Calculated properties

Calculations on the (110) facet of tetragonal Pt4PdZn5 [P4/mmm] (slab thickness = 8.0 Å) with DFT-r2SCAN yield an E_vac − EF of 4.6 eV.
With DFT-r2SCAN, we obtain for Al_Si (site 2 of 5) in rhombohedral GeSi13 [R3] (1 of 39 replaced) an a-axis lattice constant of 10.25 Å, a c of 9.445 Å, a mean dopant-site bond length (CN = 4) of 2.430 Å and a volumetric strain based on volume per atom of 0.619 %.
Calculations on CrMn2Si [Fm-3m] with DFT-r2SCAN yield a density of states within about 0.4 eV of the Fermi energy of 0.659 states/eV per atom.
Calculations on Ti_V in cubic VRuRhZn [F-43m] (1 of 8 replaced) with PET-MAD-S 1.6 (machine-learned potential) yield a substitution energy E_sub of -1.0 eV.
Calculations on rutile NiF2 [P42/mnm] with BEEF-vdW yield a largest single-site spin moment (m_max) of 1.639 μ_B. Experiment gives it an ordered moment of 2 μB (tetragonal, for Ni, 23 K).
With DFT-HSE06, we obtain for neutral O_i in rhombohedral Sn3Se4 [R-3m] (periodic cell with 28 atoms) a density of states within about 0.4 eV of the Fermi energy of 0.296 states/eV per atom.
Calculations on neutral H_i in trigonal NaCaYF6 [P3] (27-atom supercell, referenced to the pure elements) with DFT-PBEsol yield an E_form of 2.8 eV.
With r²SCAN+SOC, we obtain for Ge substituting for As in VMn2As [Fm-3m] (1 in 8) a substitution energy E_sub of -0.3 eV.
Calculations on cubic ZnCu3O4 [Pm-3m] with vdW-DF-C09 yield a calculated electronic band gap of 0.0 eV.
Calculations on monoclinic LaLuCu2O5 [Cm] with WC (remark: doubtful: it includes the strain energy of another functional's geometry) yield a formation energy from the elements of -2.3 eV atom⁻¹.
Calculations on the (11-20) facet of rhombohedral Fe4PtNi3 [R3m] (slab thickness = 6.4 Å) with DFT-PBEsol yield an E_vac − EF of 4.5 eV.
With DFT-PBEsol, we obtain for Al5AsTe2Se2 [Immm] a calculated electronic band gap of 0.0 eV.
With DFT-PBEsol, we obtain for tetragonal Ti3FeIr2 [P4/mmm] a density of states within about 0.2 eV of the Fermi energy of 0.772 states/eV per atom, a Voigt–Reuss–Hill shear modulus of 90.24 GPa, a Young's modulus E in the Hill approximation of 239.8 GPa, a C11 of 411.3 GPa, a C12 of 125.4 GPa and a C13 of 171.5 GPa.
With DFT-PBEsol, we obtain for Ga_Ni in awaruite (Ni3Fe) (1 of 24 replaced) a density of states within about 0.4 eV of the Fermi energy of 0.924 states/eV per atom, a spin polarisation near the Fermi level of -61.31 %, a net spin magnetization integrated over the cell of 36.44 μ_B and a largest single-site spin moment (m_max) of 2.881 μ_B.
Calculations on monoclinic Ba3Pd2Cu2 [C2/m] with vdW-DF2 (remark: doubtful: it includes the strain energy of another functional's geometry) yield a formation energy from the elements of -0.6 eV atom⁻¹.
Calculations on the (110) surface of Pb4SnS5 [I4/m] (19.7 Å film) with WC (remark: doubtful: it includes the strain energy of another functional's geometry) yield a surface energy per unit area of 0.4 J/m2.